At the ωB97M-V//ωB97X-D3(BJ) level, the gas-phase dissociation Ta(NtBu)(NEt2)⁻ → Ta(NtBu) + NEt2⁻ (remark: not checked against measurements) shows an E_diss at 0 K of 3.70 eV. According to RPBE//rev-vdW-DF2, the reaction Nb(CH3O)2* + H* → Nb(CH3O)* + CH3OH* on Si-terminated NbSi2(10-12) (remark: a lower path, on which other bonds change too, may exist; only an estimate, as no saddle converged) has an activation energy relative to the separately adsorbed reactants of 1.92 eV. According to RPBE on r²SCAN geometries, the (111) coherent twin boundary in Au (space group Fm-3m) (2% biaxial tensile strain in the plane) (remark: not checked against measurements) has a fault energy per unit area of 27.4 mJ/m². According to scalar-relativistic PBE0, a single gas-phase pair of neutral Pd and Au atoms (lowest state found, referenced to the free atoms) (remark: not checked against measurements) has a pair interaction energy at an interatomic distance of 0.9 Å of 448.3 eV, a pair interaction energy at an interatomic distance of 1 Å of 279.6 eV, a pair interaction energy at an interatomic distance of 1.1 Å of 178.5 eV, a pair interaction energy at an interatomic distance of 1.2 Å of 115.3 eV, a pair interaction energy at an interatomic distance of 1.3 Å of 75.06 eV and a pair interaction energy at an interatomic distance of 1.4 Å of 48.09 eV.